First-principles data

Crystal, Symmetry, Functional, Shortest bond length from Ca to its first coordination sphere [Å], Largest Ca–ligand distance in the first coordination shell [Å]
two-layer pseudowollastonite (calcium metasilicate), -, DFT-r2SCAN, 2.272, 2.650
CaIn2SiGe, C2/m, DFT-r2SCAN, 3.086, 3.129